Within r2SCAN ΔSCF on r2SCAN+rVV10 geometries, a C atom (in C3H8ClOSi; bonded to 2 H, C and Si) of the adsorbed product of the step O-Si(nPr)Cl2* + H2O → O-Si(nPr)Cl(OH)* + HCl (earlier: Si(nPr)Cl3 binds at O-H and loses Cl as HCl) on SiO2(101) (α-cristobalite, single SiOH: 4.9 nm⁻²) (adsorbed at an areal density of 0.61/nm²) (remark: its lab check passed, but had no case like this; the product may have lower forms) is found to have a core-level C 1s binding energy (from the vacuum level of the adsorbate-free surface, calibrated to one measured line) of 289.94 eV.